Computed values

When CsB4O6 in P-3 is calculated with DFT (r2SCAN), the magnetic moment is 0.00 μB per atom.

When GdCu8Cd3Ge4AsTe4Se11 in Pm is calculated with r2SCAN+rVV10, the ρ is 5.93 g/cm³, the energy relative to the most stable decomposition products is 76 meV per atom and the cohesive energy is 3.51 eV per atom.

When Ba2Ti7O10 in I4/mmm is calculated with DFT (r2SCAN) (remark: the magnetic order is undecided), the maximum atomic magnetic moment μ_max is 0.21 μB, the magnetization is 0.10 T, the absolute spin polarisation at the Fermi level is 17 % and the energy of the lowest non-ferromagnetic order relative to the ferromagnetic state is 0.0 meV per magnetic atom.

When Co3Ni2Pd in C2/m is calculated with DFT (r2SCAN), the incompressibility is 210 GPa.

When the (111) CeTh3C4 surface in P4/mmm is calculated with r2SCAN+rVV10, the electron work function is 2.74 eV.

We ran r2SCAN+rVV10 on α-Zn2V2O7 in C2/c and found that its ρ is 4.05 g/cm³, its energy relative to the most stable decomposition products is 1 meV per atom and its cohesive energy is 5.28 eV per atom.

We ran r2SCANh on Ba24Mo7PoO48 in P-1 and found that its average volume per atom is 16.9 Å^3/atom.

We ran DFT (r2SCAN) on the (10-11) surface of Nd2CuGa3 in P6/mmm and found that its electron work function is 2.94 eV.

When the (010) LaPt4Ga surface in Cmmm is calculated with RPBE, the DFT-RPBE adsorption energy E_ads of H is -0.16 eV, the RPBE E_ad(CH3) is 0.46 eV and the E_ads(H) − E_ads(CH3) (RPBE) is -0.62 eV.

When BiAlWO6 in P21/c is calculated with DFT (r2SCAN), the magnetic moment is 0.00 μB per atom.

We ran DFT (r2SCAN) on the (010) BeZnGa2As2Te2 surface in P2221 and found that its surface energy is 0.60 J/m^2.

When SrMgTe2 in Pnma is calculated with r2SCAN+rVV10, the shallow-donor binding energy in the hydrogenic effective-mass approximation is 24.9 meV, the a_B* of a hydrogen-like donor is 16.3 Å and the static relative permittivity ε_r screening a point charge is 18.1.

When BeB2O4 in R-3 is calculated with DFT (r2SCAN), the E_f is -2.71 eV per atom.

We ran r2SCAN+rVV10 on K2Ir8BeAl5Ge2 in I4/mmm and found that its average volume per atom is 16.5 Å^3/atom.

We ran DFT (r2SCAN) on the (101) ZrCoGa2 surface in I4mm and found that its surface energy is 1.87 J/m^2.

We ran r2SCAN+rVV10 on the (010) surface of Hg2ZnTe3 in Cc and found that its surface energy is 0.30 J/m^2.